DFT results

clean (100) facet of TiN, ordered monolayer of the phosphonic acid C12H27O3P (R-PO(OH)2 → RPO3* + H2, R = dodecyl), grafting density 4.48 molecules/nm², 2 per simulation cell by BEEF-vdW on rev-vdW-DF2 geometries (remark: this kind of calculation missed its lab check; such changes were mostly too negative) → WF shift vs. uncoated substrate 1.97 eV
(001) face of bare monoclinic WO3, ordered monolayer of the thiol C11H24S (R-SH → RS* + H*, R = undecyl, H* on a surface anion), grafting density 3.69 molecules/nm², 2 per simulation cell by rev-vdW-DF2 (remark: this kind of calculation missed its lab check; such changes were mostly too negative; protons moved, so the layer isn't quite the equation's product) → coating-induced vacuum level shift without band bending -1.91 eV
bare (110)-oriented molybdenum surface, ordered monolayer of the phosphonic acid C10H6F17O3P (R-PO(OH)2 → RPO3H* + ½ H2, R = 1H,1H,2H,2H-perfluorodecyl), grafting density 3.58 molecules/nm², 1 per simulation cell by rev-vdW-DF2 (remark: this kind of calculation missed its lab check; such changes were mostly too negative) → WF shift vs. uncoated substrate -0.32 eV
bare monoclinic HfO2(001), ordered monolayer of the thiol C11H24S (R-SH → RS* + H*, R = undecyl, H* on a surface anion), 2.53 molecules per nm², 2 per cell by rev-vdW-DF2 (remark: this kind of calculation missed its lab check; such changes were mostly too negative; includes a rearrangement of the surface) → coating-induced vacuum level shift without band bending -0.53 eV
bare Cu(111), ordered monolayer of the phosphonic acid C12H27O3P (R-PO(OH)2 → RPO3H* + ½ H2, R = dodecyl), 4.55 molecules per nm², 1 per cell by r2SCAN+rVV10 on rev-vdW-DF2 geometries (remark: this kind of calculation missed its lab check; such changes were mostly too negative) → WF shift vs. uncoated substrate -1.09 eV
bare (0001) surface of α-Al2O3, ordered monolayer of the carboxylic acid C19H38O2 (R-COOH → RCOO* + H*, R = octadecyl, H* on a surface anion), grafting density 5.11 molecules/nm², 1 per simulation cell by rev-vdW-DF2 (remark: this kind of calculation missed its lab check; such changes were mostly too negative) → coating-induced vacuum level shift without band bending -0.46 eV
β-Si3N4(0001) with 6.0 OH and 6.0 NH per nm², ordered monolayer of the silanetriol C6H8O3Si (O-H* + R-Si(OH)3 → O-Si(OH)2R* + H2O, R = phenyl), 2 molecules per nm², 1 per cell by BEEF-vdW on rev-vdW-DF2 geometries (remark: this kind of calculation missed its lab check; such changes were mostly too negative; the silanes aren't cross-linked) → coating-induced vacuum level shift without band bending -1.99 eV
bare (0001)-oriented ruthenium surface, ordered monolayer of the phosphonic acid C12H11O3P (R-PO(OH)2 → RPO3H* + ½ H2, R = biphenyl-4-yl), grafting density 3.97 molecules/nm², 2 per simulation cell by rev-vdW-DF2 (remark: this kind of calculation missed its lab check; such changes were mostly too negative) → WF shift vs. uncoated substrate -2.69 eV
bare (110)-oriented tungsten surface, ordered monolayer of the amine C8H19N (R-NH2 → RNH2*, R = octyl), grafting density 4.72 molecules/nm², 1 per simulation cell by BEEF-vdW on rev-vdW-DF2 geometries (remark: this kind of calculation missed its lab check; such changes were mostly too negative) → WF shift vs. uncoated substrate -2.89 eV
clean TiO2 anatase (101), ordered monolayer of the sulfonic acid C12H26O3S (R-SO3H → RSO3* + H*, R = dodecyl, H* on a surface anion), grafting density 2.58 molecules/nm², 1 per simulation cell by BEEF-vdW on rev-vdW-DF2 geometries (remark: this kind of calculation missed its lab check; such changes were mostly too negative) → coating-induced vacuum level shift without band bending -0.08 eV
(-111) face of bare monoclinic ZrO2, ordered monolayer of the phosphonic acid C12H27O3P (R-PO(OH)2 → RPO3H* + H*, R = dodecyl, H* on a surface anion), grafting density 2.25 molecules/nm², 1 per simulation cell by r2SCAN+rVV10 on rev-vdW-DF2 geometries (remark: this kind of calculation missed its lab check; such changes were mostly too negative; protons moved, so the layer isn't quite the equation's product) → coating-induced vacuum level shift without band bending -0.99 eV
H/Si(100)-(2×1) (1 H on each dimer atom), ordered monolayer of the alkene C4H8 (Si-H* + R-CH=CH2 → Si-CH2CH2R*, R = ethyl), grafting density 3.38 molecules/nm², 2 per simulation cell by BEEF-vdW on rev-vdW-DF2 geometries (remark: this kind of calculation missed its lab check; such changes were mostly too negative) → coating-induced vacuum level shift without band bending -0.69 eV
bare (0001)-oriented cobalt surface, ordered monolayer of the phosphonic acid C8H19O3P (R-PO(OH)2 → RPO3H* + ½ H2, R = octyl), grafting density 3.17 molecules/nm², 1 per simulation cell by r2SCAN+rVV10 on rev-vdW-DF2 geometries (remark: this kind of calculation missed its lab check; such changes were mostly too negative) → WF shift vs. uncoated substrate -1.15 eV
silanol-terminated (101) alpha-cristobalite SiO2 with 4.9 Q³ Si-OH sites per nm², ordered monolayer of the silanetriol C8H20O3Si (O-H* + R-Si(OH)3 → O-Si(OH)2R* + H2O, R = octyl), grafting density 2.45 molecules/nm², 1 per simulation cell by optB88-vdW on rev-vdW-DF2 geometries (remark: this kind of calculation missed its lab check; such changes were mostly too negative; the silanes aren't cross-linked) → coating-induced vacuum level shift without band bending -0.03 eV
clean (111) facet of Cu2O, ordered monolayer of the thiol C12H26S (R-SH → RS* + H*, R = dodecyl, H* on a surface anion), grafting density 3.23 molecules/nm², 1 per simulation cell by rev-vdW-DF2 (remark: this kind of calculation missed its lab check; such changes were mostly too negative; a non-stoichiometric surface may be more stable; includes a rearrangement of the surface) → coating-induced vacuum level shift without band bending -1.36 eV